DFT results

When the surface reaction CH$_{2}$CH(O)CCH* + O* ⟶ CHCCH(CH)O* + OH* on the Ir(100) slab is calculated with harmonic transition-state theory on r2SCAN+rVV10//rev-vdW-DF2 (remark: the same calculation in rev-vdW-DF2 missed its lab check on barriers), the log10(k$_{f}$/s⁻¹) at 200 °C, per site at unit coverages is 3.2, the log10(k$_{f}$/s⁻¹) at 300 °C, per site at unit coverages is 4.9, the log10(k$_{f}$/s⁻¹) at 400 °C, per site at unit coverages is 6.2 and the log₁₀(k_−1/s⁻¹), reverse step, per site with θ = 1 for each reacting adsorbate, T = 300 °C is 2.4.

When the reaction Rh(Me-amd)(CO)2* → Rh(Me-amd)(CO)* + CO* on Rh(111) precovered with 10.2 Si per nm² (1.57 nm² cell, Me-amd: N,N'-dimethylacetamidinate) is calculated with harmonic transition-state theory on r2SCAN+rVV10//rev-vdW-DF2 (remark: the same calculation in rev-vdW-DF2 missed its lab check on clean surfaces' barriers; the surface itself rearranges; the barrier may be too high, as the path starts above the reactants' lowest state; the slab's lower magnetic state isn't used; may be too fast, as any rise to the separated fragments isn't counted), the base-10 logarithm of the forward reaction rate constant in s⁻¹ at 200 °C is 2.8, the base-10 logarithm of the forward reaction rate constant in s⁻¹ at 300 °C is 4.5 and the base-10 logarithm of the forward reaction rate constant in s⁻¹ at 400 °C is 5.7.

When the reaction HCHO* → CH2* + O* on Ru(0001) precovered with 5.9 Cl per nm² (1.02 nm² cell) is calculated with harmonic transition-state theory on r2SCAN+rVV10//rev-vdW-DF2 (remark: the same calculation in rev-vdW-DF2 missed its lab check on clean surfaces' barriers), the base-10 logarithm of the forward reaction rate constant in s⁻¹ at 200 °C is 3.9, the base-10 logarithm of the forward reaction rate constant in s⁻¹ at 300 °C is 5.5, the base-10 logarithm of the forward reaction rate constant in s⁻¹ at 400 °C is 6.7 and the log₁₀(k_−1/s⁻¹), reverse step, per site with θ = 1 for each reacting adsorbate, T = 300 °C is -4.3.

We ran harmonic transition-state theory on r2SCAN+rVV10//rev-vdW-DF2 on the reaction NH2* → NH* + H* on Al-terminated D023-ZrAl3(110) (remark: the same calculation in rev-vdW-DF2 missed its lab check on barriers) and found that its base-10 logarithm of the forward reaction rate constant in s⁻¹ at 200 °C is -0.9, its base-10 logarithm of the forward reaction rate constant in s⁻¹ at 300 °C is 1.5, its base-10 logarithm of the forward reaction rate constant in s⁻¹ at 400 °C is 3.3 and its log₁₀(k_−1/s⁻¹), reverse step, per site with θ = 1 for each reacting adsorbate, T = 300 °C is 2.3.

We ran harmonic transition-state theory on RPBE//rev-vdW-DF2 on H$_{2}$_ads + Br_ads -> HBr_ads + H_ads on HfN(100) (mixed Hf/N-terminated) (remark: a lower path, on which other bonds change too, may exist; freeing the products takes more than this barrier; the path's real top is probably higher; probably too high; only an estimate, as no saddle converged; a reactant or product has no intact minimum) and found that its log10(k$_{f}$/s⁻¹) at 200 °C, per site at unit coverages is -7.6, its log10(k$_{f}$/s⁻¹) at 300 °C, per site at unit coverages is -4.1 and its log10(k$_{f}$/s⁻¹) at 400 °C, per site at unit coverages is -1.6.

We ran harmonic transition-state theory on RPBE//rev-vdW-DF2 on CH$_{3}$CH(CH$_{3}$)OH* → CH$_{3}$CH(CH$_{2}$)OH* + H* on Mo(110) already carrying 10.7 × 10¹⁴ O adatoms/cm² (1.12 nm² cell) (remark: the layer has a lower arrangement that the search missed; the barrier may be too high, as the path starts above the reactants' lowest state; may be too fast, as any rise to the separated fragments isn't counted) and found that its base-10 logarithm of the forward reaction rate constant in s⁻¹ at 200 °C is -6.7, its base-10 logarithm of the forward reaction rate constant in s⁻¹ at 300 °C is -3.5 and its base-10 logarithm of the forward reaction rate constant in s⁻¹ at 400 °C is -1.2.

We ran harmonic transition-state theory on optB88-vdW//rev-vdW-DF2 on the loss of one H atom from adsorbed CH$_{2}$CC to the Al/Ru-terminated RuAl(110) surface, leaving CHCC* and H* (remark: the same calculation in rev-vdW-DF2 missed its lab check on barriers) and found that its base-10 logarithm of the forward reaction rate constant in s⁻¹ at 200 °C is 8.1, its base-10 logarithm of the forward reaction rate constant in s⁻¹ at 300 °C is 8.9, its base-10 logarithm of the forward reaction rate constant in s⁻¹ at 400 °C is 9.5 and its log₁₀(k_−1/s⁻¹), reverse step, per site with θ = 1 for each reacting adsorbate, T = 300 °C is 7.2.

When the reaction AlH(dmap)* → AlH* + dmap* on Al/Cu-terminated θ-CuAl2(101) (dmap: 1-dimethylamino-2-propoxide) is calculated with harmonic transition-state theory on RPBE//rev-vdW-DF2 (remark: the surface itself rearranges; DFT didn't follow the whole path), the base-10 logarithm of the forward reaction rate constant in s⁻¹ at 200 °C is 0.3, the base-10 logarithm of the forward reaction rate constant in s⁻¹ at 300 °C is 2.4, the base-10 logarithm of the forward reaction rate constant in s⁻¹ at 400 °C is 3.9 and the log₁₀(k_−1/s⁻¹), reverse step, per site with θ = 1 for each reacting adsorbate, T = 300 °C is 7.8.